According to r2SCAN, Al4P3Sb (space group Amm2) (-2.4% uniaxial strain along [100]) (remark: without LO-TO splitting) has a top optical phonon of 436 cm-1.
At the PBEsol level, GaAl3N4 (space group P-43m) (+1.5% biaxial strain in the (001) plane) (remark: without LO-TO splitting) shows a top optical phonon of 697 cm-1.
At the PET-OMat-S (machine-learned potential) level, BaSrZn4 (space group Immm) (remark: without LO-TO splitting) shows a top optical phonon of 139 cm-1.
According to MACE-MPA-0 (machine-learned potential), tetragonal Na2AgAsO4 (space group I-4) (remark: without LO-TO splitting) has a top optical phonon of 745 cm-1.